Calculated properties

P in the core of the Σ13 (431)[-111] STGB in FCC Cu, Cu-site substitution, solute areal density 1.02 nm⁻² / PBEsol + Landauer transport (remark: the same calculation in r2SCAN missed its lab check on pure metals' clean boundaries; may not be converged) / solute contribution to the specific grain boundary resistance 0.077 fΩ m² / specific resistance 0.218 fΩ m² / mean electron reflectivity 20.1 % / Landauer conductance per unit area 0.9244 ×10¹⁵ S/m²
Co at the Σ9 (221)[1-10] symmetric tilt grain boundary in fcc Ir, substituting for Ir, 1.13 solute atoms per nm² / LDA + Landauer transport (remark: the same calculation in r2SCAN missed its lab check on pure metals' clean boundaries; what a magnetic solute adds depends strongly on the functional; may not be converged) / solute contribution to the specific grain boundary resistance 0.026 fΩ m² / specific resistance 0.631 fΩ m² / mean electron reflectivity 55.6 % / Landauer conductance per unit area 0.8808 ×10¹⁵ S/m²
S-decorated Σ9 (114)[1-10] symmetric tilt grain boundary in fcc Rh, Rh-site substitution, solute areal density 0.82 nm⁻² / r2SCAN + Landauer transport (remark: this method missed its lab check on pure metals' clean boundaries; may not be converged) / solute contribution to the specific grain boundary resistance 0.049 fΩ m² / specific resistance 0.458 fΩ m² / mean electron reflectivity 52.1 % / Landauer conductance per unit area 1.137 ×10¹⁵ S/m²
[1-10]-axis Σ11 (113) symmetric tilt CSL boundary with chlorine solute atoms in body-centred cubic tungsten, interstitial site, solute coverage 3.0 atoms/nm² / LAK + Landauer transport (remark: the same calculation in r2SCAN missed its lab check on pure metals' clean boundaries; the solute changed the boundary's structure; the functionals differ widely on the added resistance; may not be converged) / solute contribution to the specific grain boundary resistance 0.73 fΩ m² / specific resistance 2.21 fΩ m² / mean electron reflectivity 62.4 % / Landauer conductance per unit area 0.2825 ×10¹⁵ S/m²
Ru substituting for Cu at the Σ5 (310)[001] symmetric tilt grain boundary in θ-CuAl2, GB solute coverage = 2.2 atoms nm⁻² / PBEsol + Landauer transport (remark: the same calculation in r2SCAN missed its lab check on pure metals' clean boundaries; may include another fault beside the boundary; the solute hardly binds there; the solute's site lies off the boundary plane; may not be converged) / solute contribution to the specific grain boundary resistance 0.226 fΩ m² / specific resistance 0.673 fΩ m² / mean electron reflectivity 39.1 % / Landauer conductance per unit area 0.5816 ×10¹⁵ S/m²